First-principles data

| compound | symmetry | theory | magnetization M [Bohr magnetons per atom] |
|---|---|---|---|
| SnGeTeS | R3m | HSE06+D3 | 0.0 |
| LiFeAs | I-4m2 | r²SCAN | 0.0 |
| TaAlSi (tantalum aluminum silicide) | Fdd2 | r²SCAN | 0.0 |
| hafnium(II) chloride (HfCl$_{2}$) | P6$_{3}$/mmc | HSE06+D3 | 0.0 |